First-principles data

hexagonal Laves phase YOs2
functional: LAK
remark: not checked against measurements; the lattice has imaginary phonons at 295 K in one or more functionals
S_F, summed over both spins: 28.7 Å⁻²
v_F (Fermi-surface average): 3.52 ×10⁵ m/s
N(E_F): 1.07 states/(eV atom)